Si2CGe in P3m1, no. 156, -2.25% strain applied along the [0001] axis / PBE / lattice constant a 3.493 Å / lattice constant c 23.23 Å / density 3.810 g/cm³ / mean distance to the nearest neighbour 2.056 Å / shortest distance from Si to its first shell of neighbours 1.883 Å / longest distance from Si to its first shell of neighbours 2.340 Å
SrMnSbF in P4/nmm, +0.75% biaxial strain in the (001) plane / r2SCAN / lattice constant a 4.358 Å / lattice constant c 9.401 Å / density 5.271 g/cm³ / mean distance to the nearest neighbour 2.636 Å / shortest distance from Mn to its first shell of neighbours 2.747 Å / longest distance from Mn to its first shell of neighbours 3.081 Å
potassium metaphosphate (KPO3) in R3m, no. 160, under 2 GPa pressure / PBEsol / lattice constant a 5.677 Å / lattice constant c 8.127 Å / density 2.593 g/cm³ / mean distance to the nearest neighbour 1.722 Å / mean distance from the P site to its 6 nearest neighbours 2.335 Å; vs observed: KPO3 (phase not stated) at ambient pressure: density = 2.45 g/cm³ (293 K)
Nb2VN3 in Cm, no. 8, +3% strain applied along the [001] axis / PBE / lattice constant a 7.503 Å / lattice constant b 2.885 Å / lattice constant c 5.916 Å / density 7.420 g/cm³ / mean distance to the nearest neighbour 2.163 Å / shortest distance from V to its first shell of neighbours 2.152 Å